{"formula": "ScCo2Si2", "sg": "No. 139", "case": "(100) single crystal, in-plane transport perpendicular to [010], fully diffuse surface scattering (p = 0)", "xc": "r2SCAN + a Boltzmann size-effect model", "remark": "not checked against measurements; its bulk resistivity comes from a calculation that missed its lab check", "square-wire resistivity at 295 K and 5 nm linewidth [uOhm cm]": 25.2, "square-wire resistivity at 295 K and 10 nm linewidth [uOhm cm]": 17.0, "square-wire resistivity at 295 K and 20 nm linewidth [uOhm cm]": 12.9}
{"formula": "PdBi", "sg": "No. 194", "case": "monocrystalline, zero surface specularity, mean over crystallographic orientations", "xc": "r2SCAN with spin–orbit coupling + a Boltzmann size-effect model", "remark": "not checked against measurements; its bulk resistivity comes from a calculation that missed its lab check", "square-wire resistivity at 295 K and 5 nm linewidth [uOhm cm]": 39.6, "square-wire resistivity at 295 K and 10 nm linewidth [uOhm cm]": 26.9, "square-wire resistivity at 295 K and 20 nm linewidth [uOhm cm]": 20.4, "square-wire resistivity at 295 K and 50 nm linewidth [uOhm cm]": 16.7}
{"formula": "Ni2ScAl", "sg": "No. 225", "case": "(001)-oriented single crystal, current direction [110], completely diffuse boundary scattering at the surfaces", "xc": "r2SCAN + a Boltzmann size-effect model", "remark": "not checked against measurements; its bulk resistivity comes from a calculation that missed its lab check", "square-wire resistivity at 295 K and 5 nm linewidth [uOhm cm]": 35.1, "square-wire resistivity at 295 K and 10 nm linewidth [uOhm cm]": 23.7, "square-wire resistivity at 295 K and 20 nm linewidth [uOhm cm]": 18.2}
{"formula": "Ni3Sn", "sg": "P63/mmc", "case": "(10-11) top surface, current in that plane and perpendicular to [-12-10], single crystal with fully diffuse surfaces", "xc": "r2SCAN + a Boltzmann size-effect model", "remark": "not checked against measurements; its bulk resistivity comes from a calculation that missed its lab check", "square-wire resistivity at 295 K and 5 nm linewidth [uOhm cm]": 40.6, "square-wire resistivity at 295 K and 10 nm linewidth [uOhm cm]": 26.4, "square-wire resistivity at 295 K and 20 nm linewidth [uOhm cm]": 19.1}
{"formula": "B20 cobalt monosilicide", "case": "(110)-oriented single crystal, current direction [001], completely diffuse boundary scattering at the surfaces", "xc": "r2SCAN + a Boltzmann size-effect model", "remark": "not checked against measurements; its bulk resistivity comes from a calculation that missed its lab check; leaves out conduction by topological surface states", "square-wire resistivity at 295 K and 5 nm linewidth [uOhm cm]": 359, "square-wire resistivity at 295 K and 10 nm linewidth [uOhm cm]": 232, "square-wire resistivity at 295 K and 20 nm linewidth [uOhm cm]": 159}
{"formula": "body-centered cubic magnesium metal", "case": "(111) single crystal, in-plane transport perpendicular to [10-1], fully diffuse surface scattering (p = 0)", "xc": "r2SCAN + a Boltzmann size-effect model", "remark": "not checked against measurements; the phonons aren't converged; the lattice has imaginary phonons at 295 K in one or more functionals", "square-wire resistivity at 295 K and 5 nm linewidth [uOhm cm]": 24.8, "square-wire resistivity at 295 K and 10 nm linewidth [uOhm cm]": 15.3, "square-wire resistivity at 295 K and 20 nm linewidth [uOhm cm]": 10.5}
{"formula": "LiIr", "sg": "No. 187", "case": "monocrystalline, zero surface specularity, mean over crystallographic orientations", "xc": "r2SCAN with spin–orbit coupling + a Boltzmann size-effect model", "remark": "not checked against measurements; its bulk resistivity comes from a calculation that missed its lab check", "square-wire resistivity at 295 K and 5 nm linewidth [uOhm cm]": 807, "square-wire resistivity at 295 K and 10 nm linewidth [uOhm cm]": 564, "square-wire resistivity at 295 K and 20 nm linewidth [uOhm cm]": 444, "square-wire resistivity at 295 K and 50 nm linewidth [uOhm cm]": 376}
{"formula": "Pt7Cu", "sg": "Fm-3m", "case": "(110) top surface, current along [1-10], single crystal with fully diffuse surfaces", "xc": "r2SCAN + a Boltzmann size-effect model", "remark": "not checked against measurements; its bulk resistivity comes from a calculation that missed its lab check", "square-wire resistivity at 295 K and 5 nm linewidth [uOhm cm]": 17.7, "square-wire resistivity at 295 K and 10 nm linewidth [uOhm cm]": 14.1, "square-wire resistivity at 295 K and 20 nm linewidth [uOhm cm]": 12.0}